Simulation summary

* (10-10) surface of ruthenium carrying 6.5 Cl per nm² on the terrace, etch step *RuO3 + *Cl → RuO3Cl(g) (the Ru is an adatom, and takes Cl from the terrace), A = 0.92 nm² per surface cell: rev-vdW-DF2//r2SCAN+rVV10 (remark: not checked against measurements; a higher saddle may lie on the way; its electronic state is in doubt; r2SCAN+rVV10's magnetism here may be an artefact; the open-shell product is less sure) overall energy barrier, desorption included (largest energy rise from any state to any later state) 5.64 eV
* gas-phase formation of TaCl3I2 and HCl from TaCl4I and HI by protonolysis: transition-state theory with Eckart tunneling on PBE0-D3(BJ)//ωB97X-D3(BJ) (remark: the same calculation in ωB97M-V missed its lab check on rates) log10 rate constant (cm3 molecule-1 s-1, 100 °C, high-P limit) -16.2, log10 rate constant (cm3 molecule-1 s-1, 200 °C, high-P limit) -15.7, log10 rate constant (cm3 molecule-1 s-1, 300 °C, high-P limit) -15.3, log10 rate constant (cm3 molecule-1 s-1, 400 °C, high-P limit) -15.0
* the reaction Cu(P(CH3)3)(acac)* → Cu(P(CH3)3)* + acac* on Al/Cu-terminated η2-CuAl(001) (axes b < c < a), acac: acetylacetonate: RPBE//rev-vdW-DF2 (remark: this method puts whole depositions too far uphill) reaction energy for separately adsorbed reactants and products -0.96 eV
* gaseous SnMe3Cl, name: chlorotrimethyltin: G0W0@ωB97X-D3(BJ)//ωB97X-D3(BJ) binding energy of occupied level 1, counted from the highest, with levels of like energy grouped 10.4 eV
* F-dosed clean W(110), 14.2 F atoms/nm², one impact of a neutral 25 eV Ar atom, θi = 0°, impact parameters 1.68 Å to F (1.6 Å above the top) and 1.37 Å to F (1.3 Å above the top), T = 0 K, depth zero at the host's topmost atom and positive inward: r2SCAN molecular dynamics (remark: one trajectory, not a mean) substrate kinetic energy Ek at 158.2 fs 5.44 eV, substrate kinetic energy Ek at 498 fs 5.62 eV
* m-HfO2, Ti-S pair (Ti_Hf–S_O), charge -2, spin 1, on the O site with 3 Hf at a mean 2.08 Å, about C1 symmetry, nucleus: S with 1 Ti at 2.33 Å and 3 Hf at 2.36 to 3.07 Å, part of the defect, 2.33 Å from the atom with the most spin: PBEsol on HSE06 geometries ³³S nuclear quadrupole coupling constant -7.52 MHz, spin-up minus spin-down electron count in the atom's Voronoi cell 0.032 electrons
* initially bare rutile GeO2(110), after replacing 1.9 O per nm² by 2 Cl each, reaction O(surface) + Cl2(g) → 2 Cl(surface) + 1/2 O2(g), 1.07 nm² cell: HSE06//r2SCAN+rVV10 (remark: not checked against measurements; sensitive to the slab's thickness) integral reaction energy at this coverage, averaged from zero coverage -0.25 eV
* HCl-mediated In–N bond scission in the InN model cluster In(OH)2(H2O)-NHIn(OH)2(H2O) in water, route starting with metal binding of the new group, in 1 M pre-associated etchant with 3 extra explicit solvent waters: LC-ωPBE-D3(BJ)/SMD//B3LYP-D4 (remark: this method missed its lab check; the metal has fewer neighbors than in many solids, so may react far more easily than its film; the metal may hold too few waters; ωB97M-V's barriers on metals are below measured ones; forms with a further bridge, which can be much lower, were left out) free energy of activation ΔG_act (25 °C, max. rise from reactants or any prior minimum) 60.9 kJ/mol, log10(k_Eyring/s⁻¹) per bond at 25 °C with 1 mol/L pre-associated etchant 2.1
* dangling bond on a Si atom back-bonded to two Si atoms and one O atom near the HfO2/SiO2/Si(001) interface (model 2), 0.5 Å into the Si from interface 1, the upper (001) face of Si against SiO2, total charge 0, reaction: Si• + HF → Si-F + H: HISS (remark: one path at one site in one model; the released atom ends up bonded, not free; an end point may not be fully relaxed; the reactants have a lower arrangement; not checked against measurements) IS energy referenced to the separated reactants, neutral dangling bond and gas-phase HF -0.20 eV
* free-standing (-111) slab of monoclinic (P21/c) ZrO2 with 6 cation layers, each face with 2 H2O taken up, 2 Y-for-Zr substitution plus 1 O vacancy per 44 Å² cell, dopants at the surface: PBEsol on r2SCAN+rVV10 geometries (remark: the same calculation in r2SCAN+rVV10 missed its lab check) segregation energy relative to the middle of the film (negative = favorable) -0.808 eV per Y
* SiGe (F-43m) with Pb on 1.56% of the Ge sites (3.7×10²⁰ cm⁻³), ordered alloy, periodic array of neutral dopants, at the undoped r2SCAN lattice, no spin-orbit coupling: TASK on r2SCAN geometries (remark: not checked against measurements) CB velocity ratio (doped/undoped, corrected for zone folding, at the EF expected for 1 e⁻ per dopant) 1, unfolded conduction-band spectral weight at the Fermi level expected for one electron per dopant 98 %, Pb character of the CB (at EF for 1 e⁻ per dopant) 1.2 %, projection of the pristine host conduction band onto the atom the dopant replaces, at the Fermi energy assuming one electron per dopant 0.8 %
* β-Ga2O3 in C2/m, P substitutional on O, on the O site with 4 Ga neighbours at a mean 2.01 Å, and after taking an electron on the O site with 3 Ga neighbours at a mean 1.87 Å, net spin 0 μB at charge +7 and 1 μB at charge +6: HSE (remark: it has rearranged away from the named sites; the same atoms are lower as another defect; one charge is never the lowest (negative U); an unsure charge correction; one vibration describes it poorly; such values missed their lab check) S (q = +7, from the q = +6 geometry) 73, effective mode energy in charge state +7, one-dimensional +7/+6 configuration coordinate 32 meV, effective mode energy in charge state +6, one-dimensional +7/+6 configuration coordinate 29 meV
* pristine (10-10)-oriented slab of wurtzite-phase ZnO, C atom (bonded to 2 H, C and S) of intact adsorbed EtSH, 0.75 nm⁻² coverage: HSE06 ΔSCF on r2SCAN+rVV10 geometries (remark: its lab check passed, but had no case like this; at best metastable, as a reacted form is lower) C 1s core ionization energy (relative to the vacuum level of the surface with no adsorbate, calibrated using one experimental peak) 291.34 eV
* ordered In0.25Al0.75As in P-43m, Er substitutional on In, ordered alloy, at the chemical-potential limit that minimizes the defect formation energy, μ_Er = -2.74 eV and μ_In = 0 eV referenced to the elements: r2SCAN with HSE06 band edges (remark: the guest's 4f shell is frozen; not checked against measurements) defect formation energy of the 0 charge state for EF at the valence band edge 1.90 eV, E_form (EF at midgap) 1.90 eV
* O vacancy capturing one H in amorphous In-Ga-O (In:Ga = 2:1), EF = EC, 18 sampled sites capable of trapping electrons: HISS (remark: a learned potential made the glass; not checked against measurements) fraction of sites for which q = +1 is the stable charge state 100 %
* AlSc in Pm-3m, disorder due to antisite defects, S = 0.75 on a scale from 0 (random) to 1 (ordered), ferromagnetic start, no lattice vibrations, directional average: r2SCAN + Kubo-Greenwood on PBEsol geometries (remark: not checked against measurements; this functional tends to overestimate metals' moments; relaxed without spin) residual electrical resistivity of the up-spin subband alone (initial moments taken as spin up) 330 uOhm cm, spin-down residual resistivity (spin antiparallel to the initial moments) 300 uOhm cm